First-principles data

Experiment gives unstrained BaSi2 (orthorhombic, BaSi2 type, Pnma) a band gap of 1.3 eV (300 K, indirect; one of two listed values). TASK predicts that orthorhombic barium disilicide (+1.5% uniaxial strain along [001]) has a calculated electronic band gap of 1.45 eV.
DFT-r2SCAN predicts that tetragonal RhPt2Sn [P4/mmm, No. 123] has a lattice constant a of 3.950 Å, a lattice parameter c of 4.061 Å, a mass per unit volume of 16.03 g cm⁻³ and an average distance from each atom to its closest neighbor of 2.793 Å.
DFT-PBEsol gives K2RbSc3Te6 [Cm] (remark: doubtful) an ε_s of 16.5.
DFT-PBEsol gives tetragonal CaCoAlSi2 [I-4m2, No. 119] a frequency of the lowest Γ-point optical mode (negative values denote imaginary frequencies) of 148.2 cm^-1.
BEEF-vdW gives tetragonal Ni8Al3C [P422, No. 89] an average volume per atom of 11.6 A^3/atom.
v2-sregTM predicts that orthorhombic ordered BaSn0.5Ge0.5 [Amm2, No. 38] has an average DOS within approximately ±0.2 eV of the Fermi level of 0.391 states/eV per atom and an average Fermi velocity of 2.870 10⁵ m/s.
vdW-DF gives trigonal Zr3STe5 [P3m1, No. 156] an average DOS within approximately ±0.2 eV of the Fermi level of 0.239 states/eV per atom.
MACE-MPA-0 (machine-learned potential) predicts that orthorhombic ordered Sc0.5In0.5ZrN2 [Cmmm, No. 65] (remark: without LO-TO splitting) has a highest optical phonon frequency at Γ of 435 cm^-1.